adsorbed NH2NH on Rh(111)
functional: RPBE//rev-vdW-DF2
remark: the same calculation in rev-vdW-DF2 missed its lab check
E_form using NH3 gas and H2 gas as references: 1.50 eV

monoclinic InGaZnO4 in P2/m, V_In–Li_Zn pair, cation-ordered structure, In site coordinated by 6 O, average distance 2.19 Å, total magnetic moment 1 μB for q = -1 and 2 μB for q = -2, metastable configuration for q = -1
functional: HISS
remark: may be a broken-symmetry spin state; one charge is never the lowest (negative U); other motions may carry the capture; the carrier changes its orbital on the way; such barriers missed their lab check, and real ones can be far lower
Marcus activation energy for electron capture by the defect in charge state -1: 0.31 eV

bare Ru(0001), reaction Hf(NMe2)4 → C8H23HfN4* + H* (by C-H scission; Hf(NMe2)4 = tetrakis(dimethylamido)hafnium) at a full inhibitor layer of 1,3-dimethylimidazol-2-ylidene (bound by IMe → C5H7N2* + ½ H2; 3.8 per nm²), 1.57 nm² cell
functional: r2SCAN+rVV10
remark: not checked against measurements; a product has no bond to the surface, and might desorb
reaction energy from the separated reactants to the adsorbed products: 0.51 eV

monoclinic (P21/c) HfO2 with Sr on 3.12% of the cation sites and compensating vacancies on 1.56% of the O sites, clamped to the polar phase's (001) plane at 0% biaxial strain, in its own lowest orientation, one quasi-random Hf31SrO63 cell
functional: HSE06 on r2SCAN+rVV10 geometries
remark: not checked against measurements
offset of the highest occupied level from that of the polar Pca2_1 film, aligned at the anions: -0.02 eV
CBO with respect to the polar Pca21 film, aligned at the anions: 0.15 eV

non-crystalline Ga-Zn oxide of metal composition Ga:Zn = 2:1, Zn atom (bonded to 4 O at 1.88 to 2.07 Å), pristine, quenched model 1
functional: HSE06 on r2SCAN geometries
remark: such values missed their lab check; a learned potential made the glass
⁶⁷Zn NMR quadrupolar coupling parameter C_Q: -29.8 MHz

a-Si3N4 with 4.3 NH2/nm² and 4.3 NH/nm², tricarbonyl(trimethylenemethane)ruthenium adsorbed on a full inhibitor layer of butyltrihydroxysilane (bound by Si(nBu)(OH)3 + NH2* → SiC4H11O3* + NH3; 3.4 per nm²), less one molecule per cell,, 1.16 nm² surface unit cell
functional: HSE06-D3(BJ)//r2SCAN+rVV10
remark: not checked against measurements; one patch of a glass that a learned potential made; the reference layer relaxed to a lower form; the slab has a lower form
molecular adsorption energy (negative if bound): -0.70 eV

HfCp2Cl2 adsorbed on bare Co(0001), coverage 1.19 per nm², intact
functional: rev-vdW-DF2
remark: the same calculation in r2SCAN+rVV10 missed its lab check
adsorption energy (negative if bound): -1.26 eV

amorphous SiO2 with 4.1 OH/nm², reaction O-H* + MoCl5 → O-MoCl4* + HCl at a full inhibitor layer of (dimethylamino)trimethylsilane (bound by SiMe3(NMe2) + H* → SiC3H9* + C2H7N; 2.8 per nm²), 1.45 nm² surface unit cell
functional: rev-vdW-DF2//r2SCAN+rVV10
remark: not checked against measurements; an unconfirmed saddle; one patch of a glass that a learned potential made; the slab has a lower form
ETS − E(separated reactants): 1.91 eV
activation barrier from the adsorbed state: 2.42 eV
ETS(inhibited) − ETS(uninhibited), each at its best site: 2.22 eV

GaN(10-10) with each topmost Ga capped by one OH and each topmost N by one H, etch step *Ga + *NH2 + HF(g) → *Ga-F + NH3(g) (HF turning NH2 into NH3; once the site has reacted with 1 HF), 0.99 nm² supercell
functional: r2SCAN+rVV10
remark: not checked against measurements; a higher saddle may lie on the way; the saddle covers only a later part of the step; the saddle covers only part of the step
energy barrier for the back reaction from the adsorbed product complex: 1.11 eV

Si(100)-(2×1), with one F on each dimer atom, etch step (*Si)SiF3 + *Ge-F → *Si + *Ge + SiF4(g) (SiF4 leaving, with a neighbour's F; once the site has reacted with 2 F2; Ge in place of one of the site's Si neighbours), 1.18 nm² cell
functional: rev-vdW-DF2//r2SCAN+rVV10
remark: r2SCAN+rVV10 missed its lab check on barriers
barrier height: 0.65 eV
energy barrier of the back reaction from the adsorbed products: 1.17 eV

zircon (ZrSiO4), point defect V_Zr, charge +1, spin 1/2, about C1 symmetry, nucleus: Zr with 8 O at 2.09 to 2.30 Å, 4.21 Å from the atom with the most spin
functional: r2SCAN on HSE06 geometries
remark: the state is in doubt; the isotropic part is numerically unsure by about 3 MHz; the isotropic part lacks core polarization; in a test radical the isotropic part was over 25% off the all-electron value
⁹¹Zr isotropic hyperfine coupling constant: 0.80 MHz

hydroxylated α-Al2O3(0001), with 15.3 bridging OH per nm², surface O atom (bonded to H and 2 Al, and to Hf of the adsorbate; donating an H bond to O; level with the adsorbate-free surface's top heavy atom) beside the adsorbed product of the step O-H* + O-HfCl3* → (O)2HfCl2* + HCl (earlier: HfCl4 binds at O-H and loses Cl as HCl), coverage 0.73 per nm²
functional: HSE06 ΔSCF on r2SCAN+rVV10 geometries
remark: its lab check passed, but had no case like this; the product may have lower forms
O 1s binding energy (referenced to the vacuum level of the adsorbate-free surface, calibrated to one measured line): 535.61 eV
binding energy offset of the oxygen 1s photoemission peak from the substrate's own peak: 1.45 eV